{"compound": "Cs2Hg", "space_group": "P42/mnm", "method": "r²SCAN", "mean atomic volume [Å3/atom]": 77}
{"compound": "SnClF2", "space_group": "Cm", "method": "r2SCAN+rVV10", "formation energy from the elements [eV atom⁻¹]": -2.2}
{"compound": "MgIn2SiP4", "space_group": "I-42m", "method": "HISS", "band gap calculated with HISS [eV]": 2.71, "calculated difference between the lowest direct and fundamental band gaps (E_dir − Eg) in HISS [eV]": 0.05}
{"compound": "pyroxmangite (manganese metasilicate)", "method": "r2SCAN+U", "calculated smallest valence-to-conduction band separation at the same k-point [eV]": 3.35}